Calculated properties

r2SCAN+U fit to orders gives AlCrO3 in R32, No. 155 (transition: Néel) a Curie-Weiss temperature by the fit to orders of -157 K, a magnon bandwidth by the fit to orders of 17 meV and a magnon speed by the fit to orders of 4.9 km/s.
DFT-r2SCAN gives Hf2SnO6 in Pnnm a net moment of 0.00 μB per atom.
DFT-r2SCAN predicts that EuZnGe in P63/mmc has a volume of 22.7 Å³ per atom.
r2SCAN+U predicts that Mg4Co2GeO8 in I4/mmm, No. 139 has a calculated least direct gap of 3.53 eV.
r2SCAN+rVV10 predicts that CsCaBi in Cmcm, No. 63 has a net moment of 0.00 μB per atom.
r2SCAN+rVV10 predicts that N2S3O2 in P21, No. 4 has an energy of formation of -0.15 eV per atom.
DFT-r2SCAN gives Hf2HgSe in P-6m2 a shear modulus of 17 GPa and a Young's modulus of 48 GPa.
r2SCAN+rVV10 gives RbBaI3 in R-3, No. 148 a density of 3.74 g/cm³, an energy above competing phases of 76 meV/atom and a cohesive energy of 3.36 eV/atom.
DFT-r2SCAN predicts that GdNb2B6 in P6/mmm, No. 191 has a volume of 10.1 Å³ per atom.
DFT-r2SCAN predicts that MnFe2Au in P4mm has a volume of 14.1 Å³ per atom.
r2SCAN+U predicts that LaAcNiGaO6 in Cm, No. 8 has a largest atomic moment of 1.10 μB and a magnetisation of 0.10 T.
DFT-r2SCAN gives TaMnFe2 in Fm-3m, No. 225 a volume of 13.0 Å³ per atom.